With HSE06, we obtain for Hf on Al's site next to Si on Al's site in α-Al2O3 (R-3c) (remark: Hf_Al–Si_Al(-4) can rearrange into a lower defect; some electrons of Hf_Al–Si_Al(-4) may be the host's own) a metastable (-3/-4) CTL above the VBM of 7.75 eV and a metastable (-3/-4) CTL below the CBM of 0.36 eV.
With HSE06, we obtain for the (Sb_Si + Al_Si) complex in silicon a pairing energy (energy cost of separating the pair) for Al_Si[-1] + Sb_Si[+1] ⇌ (Al_Si–Sb_Si)[0] of 0.65 eV.
With r²SCAN, we obtain for a Cl₂O₃SiSr₂(100) slab (#87) (terminated by half a layer of Sr₄O₄Cl₂, with Si beneath, from the bulk band edges) a valence band maximum below the vacuum level of 5.99 eV.
With r2SCAN+rVV10, we obtain for a Vac_Pt[0] center in platinum ditelluride (#164) (platinum-rich environment) a defect formation energy without geometry optimisation of 2.08 eV and a net magnetic moment change Δμ of 0.0 μ_B.
With r²SCAN, we obtain for a disordered solid solution of CuIn₀.₃₇₅B₀.₆₂₅Se₂ (#122) an E_form of -0.27 eV per atom.
Calculations on a disordered solid solution of Co₀.₂₅₄Pt₀.₇₄₆ (#225) with r²SCAN yield an average first-neighbour Co–Co interatomic distance of 2.69 Å, an average first-neighbour Co–Pt interatomic distance of 2.71 Å and an average first-neighbour Pt–Pt interatomic distance of 2.76 Å.
With r2SCAN with HSE06 band edges, we obtain for a S_N center in calcium thiocyanate (#15) (chemical potential limit: equilibrium with host decomposition phases) a formation energy with the Fermi level at midgap of 2.24 eV.
With r2SCAN with HSE06 band edges, we obtain for interstitial F in BaGaF5 (P212121) a ZPL energy for electron capture by the 0 charge state of 5.30 eV, a lattice relaxation energy for electron capture by the 0 charge state of 2.51 eV, a luminescence peak if a centre of charge 0 captures an electron radiatively of 2.79 eV and a luminescence band width at 300 K for capture of an electron by the defect with charge 0 of 0.95 eV.